DFT results

* β-Si3N4(0001) surface with 6.0 NH2 and 6.0 NH groups per nm², etch step (*N)SiF3 + HF(g) + iPrOH(g) → *NH + CH3(CH(CH3)(OH))(g) + SiF4(g) (HF breaking the last Si-N back bond, with iPrOH as the proton's relay; once the site has reacted with 2 HF), 1.50 nm² surface cell: r2SCAN+rVV10 bond distance of the new N–H bond in the final state 1.01 angstrom